Computed values

Calculations on the reaction Ta(CH3CH(CH2)CH3)Cl4* → TaCl4* + CH3CH(CH2)CH3* on Al-terminated Al3Ta(110) with harmonic transition-state theory on optB88-vdW//rev-vdW-DF2 (remark: the same calculation in rev-vdW-DF2 missed its lab check on barriers) yield a log10 of the forward rate coefficient in s⁻¹ at 200 °C of 8.1, a log10 of the forward rate coefficient in s⁻¹ at 300 °C of 8.9 and a log10 of the forward rate coefficient in s⁻¹ at 400 °C of 9.5. With ωB97M-V/C-PCM//B3LYP-D4, we obtain for Si–C bond cleavage by aqueous OH⁻ in the low-k organosilicate cluster model Si(OSiH3)2(OH)-CH3 (associative pathway, 3 additional explicit waters, etchant concentration 1 mol/L) (remark: this method missed its lab check; the change with temperature is unreliable) a log10 of the pseudo-first-order Eyring rate constant per bond in s⁻¹ at 80 °C and 1 mol/L etchant of -7.0. With r2SCAN+rVV10//rev-vdW-DF2, we obtain for cleavage of CNH2* into NH2* and adsorbed carbon on θ-CuAl2(001) terminated by Al (remark: not checked against measurements) a ΔE_rxn (species adsorbed separately) of -1.17 eV. Calculations on Ta_5 on ML 1T-HfS2 (most stable horizontal arrangement) with r2SCAN+rVV10 yield a minimum Ta–Ta distance within the cluster of 2.63 Å, a minimum distance to surface S atoms of 2.34 Å, an overall charge state of the cluster from Bader charge analysis of 3.31 e, a Hirshfeld-partitioned net spin moment on the supported cluster of 0.9 Bohr magnetons and a metal–support adhesion energy of the whole cluster, with the free cluster held in its adsorbed shape (positive if bound) of 12.83 eV.